HSE06 gives hexagonal RbBaSb in P6<sub>3</sub>/mmc a computed bandgap energy of 0.5 eV.
PBEsol predicts that cubic Ba<sub>2</sub>ZrTaO<sub>6</sub> in Fm-3m (remark: without LO-TO splitting) has a highest Γ-point phonon frequency of 765 cm-1.
vdW-DF3-opt2 predicts that monoclinic InAlBSb<sub>3</sub> in Cm has a computed bandgap energy of 0.0 eV.
WC predicts that orthorhombic AlPt in Pmma (lattice parameters set to CoPt values) has a DOS near E<sub>F</sub> (about ±0.4 eV) of 0.272 states/eV per atom.
r²SCAN+SOC predicts that Nb2Ru2CN in Pm has an average volume per atom of 13 Å³/atom.
r2SCAN predicts that tetragonal TaAu<sub>4</sub> in I4/m has a formation energy of 0.0 eV/atom.
WC predicts that Mo3Sb in Pm-3n has an average volume per atom of 17 Å³/atom.
r2SCAN gives orthorhombic Sc<sub>2</sub>AlSi<sub>2</sub> in Immm an electron-phonon interaction constant lambda of 0.336 and an electron MFP at 300 K of 8.296 nm.
r2SCAN predicts that tetragonal TaVTi<sub>4</sub>Ga<sub>2</sub> in I4/mmm has a DOS near E<sub>F</sub> (about ±0.2 eV) of 0.946 states/eV per atom, an electron spin polarization in an energy window around E<sub>F</sub> of -5.22 % and a maximum local spin moment of 1.952 Bohr magnetons.
HSE06 gives tetragonal TiWCN in I4<sub>1</sub>md an average volume per atom of 10 Å³/atom.
r²SCAN+D3(BJ) gives Ag2 Be1 Se1 Sn1 Te3 in P1 a formation energy of -0.3 eV/atom.
PBEsol gives Ba2Pt2RhAuB4 in C222 a frequency of the lowest Γ-point optical mode (negative values denote imaginary frequencies) of 50.74 cm-1.
r2SCAN gives orthorhombic AlVO<sub>4</sub> in Cmcm an average volume per atom of 11 Å³/atom.
PBEsol gives trigonal Y<sub>3</sub>Sb<sub>2</sub>Te in P-3m1 a basal-plane ρλ of 23.35 10⁻¹⁶ Ω m², a bulk resistivity × MFP, c direction of 28.68 10⁻¹⁶ Ω m², a VRH Poisson's ratio of 0.256, a longitudinal sound velocity v<sub>l</sub> (polycrystalline) of 4.336 km/s, a transverse acoustic velocity v<sub>T</sub> in polycrystalline form of 2.484 km/s and a θ<sub>D</sub>^el of 268.9 K.
PET-OMat-S (machine-learned potential) gives rhombohedral CdGaSbSe in R3m (lattice parameters set to CdGaAsSe values) (remark: without LO-TO splitting) a highest Γ-point phonon frequency of 248 cm-1.
PBEsol gives Mg3HfZr5 in Cm an average volume per atom of 23 Å³/atom.